{"compound": "SiCl2SiCl3 on the Si/Ti-terminated C54 TiSi2(131) surface (a < b < c setting)", "method": "rev-vdW-DF2", "remark": "some starts fell apart, so it may be short-lived", "shortest interfacial Si–Ti bond, adsorbate Si to surface Ti [Å]": 2.50, "shortest interfacial Cl–Ti bond, adsorbate Cl to surface Ti [Å]": 2.39, "d_max(Cl-Si) within the adsorbate [Å]": 2.44, "intramolecular Si–Si bond length of the adsorbed species [Å]": 2.41}